BeHg3S4 in R3m, No. 160 | PET-OMAD-S (machine-learned potential) | shear modulus (Hill average) 17.41 GPa | Young's modulus (Hill average) 47.72 GPa | elastic constant C11 74.87 GPa | elastic constant C12 44.71 GPa | elastic constant C13 50.47 GPa | elastic constant C33 132.8 GPa
Zn3SnO in Pm-3m, No. 221 | SevenNet-0 (machine-learned potential) (remark: doubtful: the cell is unstable against strain in DFT) | shear modulus (Hill average) 12.66 GPa | Young's modulus (Hill average) 35.37 GPa | elastic constant C11 71.09 GPa | elastic constant C12 49.87 GPa | elastic constant C44 14.25 GPa | Poisson's ratio (Hill average) 0.397